Task: estimate the r2SCAN+rVV10 result for a free-standing (100) film of 6 cation layers cut from polar orthorhombic (Pca21) Hf0.5Zr0.5O2 (polar axis c, Hf and Zr in alternate planes, with 1 HCl taken up on each face per 26 Å² cell) (remark: not checked against measurements).
Answer: average M–O_4c bond length on the negative polar face 2.18 angstrom, mean QTAIM charge of O coordinated by 4 cations at the negative-polarization surface -1.34 e, average cation–OH bond length for 2-fold coordinated OH on the negative polar surface 2.13 angstrom and mean q_Bader of OH bound to 2 cations (P− surface) -0.68 e

Q: What does r2SCAN+rVV10 give for an m-ZrO₂ (111) slab in vacuum (P21/c, 5 cation layers) (NH₃ coverage of 3 per 49 Å² on each side) (remark: not checked against measurements)?
A: The mean d(M–O_4c) at the surface is 2.21 angstrom and the mean net Bader charge of surface O coordinated to 4 metal atoms is -1.36 e.